Simulation summary

Zn4Ta2O9 (P-3c1), carriers: electrons
functional: HSE06
minimum eigenvalue of the electron effective mass tensor at the HSE06 level: 0.45 m_e
maximum eigenvalue of the electron effective mass tensor at the HSE06 level: 0.80 m_e
assured electron DOS mass m$_{de}$ calculated with the HSE06 hybrid functional: 0.53 m_e
electron complexity factor (HSE06): 1
assured Fermi surface complexity factor for electrons from HSE06: 1
min[E$_{CB2}$(k) − E$_{CB1}$(k)] for k near the CBM (HSE06): 0.27 eV

BeSi4O9 (P-1), carriers: electrons
functional: HSE06
minimum eigenvalue of the electron effective mass tensor at the HSE06 level: 0.53 m_e
maximum eigenvalue of the electron effective mass tensor at the HSE06 level: 0.56 m_e
assured electron DOS mass m$_{de}$ calculated with the HSE06 hybrid functional: 0.54 m_e
electron complexity factor (HSE06): 1
assured Fermi surface complexity factor for electrons from HSE06: 1
min[E$_{CB2}$(k) − E$_{CB1}$(k)] for k near the CBM (HSE06): 1.6 eV

monoclinic Tl$_{2}$GeO$_{3}$ (#15), carriers: electrons
functional: HSE06
minimum eigenvalue of the electron effective mass tensor at the HSE06 level: 0.39 m_e
maximum eigenvalue of the electron effective mass tensor at the HSE06 level: 1.66 m_e
assured electron DOS mass m$_{de}$ calculated with the HSE06 hybrid functional: 0.90 m_e
electron complexity factor (HSE06): 1.7
assured Fermi surface complexity factor for electrons from HSE06: 1.7
min[E$_{CB2}$(k) − E$_{CB1}$(k)] for k near the CBM (HSE06): 0.03 eV

orthorhombic InPO$_{4}$ (#62), carriers: electrons
functional: HSE06
minimum eigenvalue of the electron effective mass tensor at the HSE06 level: 0.41 m_e
maximum eigenvalue of the electron effective mass tensor at the HSE06 level: 0.43 m_e
assured electron DOS mass m$_{de}$ calculated with the HSE06 hybrid functional: 0.42 m_e
electron complexity factor (HSE06): 1
assured Fermi surface complexity factor for electrons from HSE06: 1
min[E$_{CB2}$(k) − E$_{CB1}$(k)] for k near the CBM (HSE06): 1.76 eV